HSE06 on r2SCAN geometries gives an O atom (bonded to 2 In and 1 Ga; 3.00 Å from the defect) at an O vacancy (charge 0; the missing O was bonded to 3 In and 1 Zn; nearest metals In at 1.7 Å, Zn at 1.7 Å, In at 2.3 Å, In at 2.6 Å and Ga at 3.6 Å) in glassy InGaZnO$_{4}$ (remark: such values missed their lab check; a learned potential made the glass) a ¹⁷O QCC (C_Q) of 5.90 MHz.